First-principles data

| Formula | Space group | Functional | Remark | Enthalpy of mixing ΔH_mix from the P4/mmm end members ZrPtPd₂ and TiPtPd₂ [meV/atom] |
|---|---|---|---|---|
| tetragonal ZrTi₃Pt₄Pd₈ | No. 139 | HSE06 | - | 4.066 |
| tetragonal ZrTiPt₂Pd₄ | No. 123 | optB88-vdW | doubtful: it includes the strain energy of another functional's geometry | 5.025 |